Calculated properties

InPdAu6 (I4/mmm) was studied in r²SCAN, where its formation energy from the elements equals -0.16 eV/atom.